First-principles data

formula  space group  method  result
SrPu$_{2}$H$_{8}$  C2/m  r²SCAN  energy separation to the next valence band of the same spin 0.14 eV
MgPtAsO6  P-31c  r²SCAN  bulk modulus K 147 GPa
CoRh$_{6}$Pt$_{2}$  C2/m  r²SCAN  max. atomic-sphere spin moment m$_{s}$ 2.28 Bohr magnetons
Y4Mg3Ru2  P2/m  r²SCAN  optical dielectric constant (real part, 633 nm) -3.7; ε$_{2}$ at 633 nm 17
Ca$_{14}$LaMg  P4/mmm  r²SCAN  C$_{11}$ 38.0 GPa; C$_{12}$ 1.4 GPa; C$_{13}$ 16.0 GPa; C$_{33}$ 22.9 GPa; C$_{44}$ 18.5 GPa; C$_{66}$ 5.3 GPa
C$_{8}$H$_{15}$N$_{5}$O$_{8}$  P$\bar{1}$  r2SCAN+rVV10  m*$_{DOS}$ (electrons) 5.8 m_0; effective conduction band density of states (300 K) 3.5e+20 cm⁻³; E$_{CB2}$ − E$_{CB1}$ 0.07 eV; effective mass (holes) 34 m_0; density-of-states mass m$_{d}$* for holes 14 m_0; effective density of states in the valence band at 300 K 1.3e+21 cm⁻³
Ca$_{2}$CuPdN$_{2}$  Pmmm  r²SCAN  formation energy per atom -0.6 eV per atom
ZnSb  P-1  r2SCAN+rVV10  total DOS at the Fermi energy calculated with SOC 0.07 per eV per atom
NaPdPaTe$_{3}$  Cmcm  HSE06  calculated electronic band gap 0.9 eV
CoPt6Cu  P4/mmm  r²SCAN  bulk resistivity times mean free path along the axis where the product is largest 8.88 ×10⁻¹⁶ Ω m²
BaZrSe$_{3}$  Pnma  HSE06  calculated electronic band gap 1.0 eV
ScNiSn  P$\bar{6}$2m  r²SCAN  formation energy per atom -0.6 eV per atom